Calculated properties

formula	symmetry	functional	remark	formation energy per atom [eV atom⁻¹]	expt.
FeCu12In3	P4/mmm, tetragonal	MACE-MPA-0 (machine-learned potential)	-	0.1	-
Hf2ZnAl	Pmmm, orthorhombic	r2SCAN+SOC	-	-0.3	-
Nd2MnIr4As3	P-4m2	DFT (PBEsol)	-	-0.7	-
WTe2	P63mc	SCAN	doubtful: it includes the strain energy of another functional's geometry	0.2	WTe2 (Pmn21): formation enthalpy -38 kJ/mol, or -0.131 eV/atom (single crystal, 298.15 K, fluorine combustion calorimetry)
L12 PuPt3	-	DFT (PBEsol)	doubtful	-0.3	formation enthalpy -219 kJ/mol (298 K, Knudsen effusion mass spectrometry)
Zr4C3P	R-3m	TM	-	-1.1	-
Cu4NiAl5	P4/mmm	optB88-vdW	doubtful: it includes the strain energy of another functional's geometry	-0.3	-
TiMo3S2Te6	P3m1, trigonal	DFT (r2SCAN)	doubtful: it includes the strain energy of another functional's geometry	-0.5	-
MgZnSe2	P-6m2, hexagonal	DFT-LDA	-	-0.8	-
Sr2LuInTe4	P2/m, monoclinic	TPSS	doubtful: it includes the strain energy of another functional's geometry	-1.3	-
RuCo3Al4	P4/mmm, tetragonal	DFT (r2SCAN)	-	-0.6	-
tantalum(III) nitride (TaN)	P63/mmc, hexagonal	PET-OMat-S (machine-learned potential)	-	-0.9	TaN (phase not stated): formation enthalpy -252.3 kJ/mol (298 K)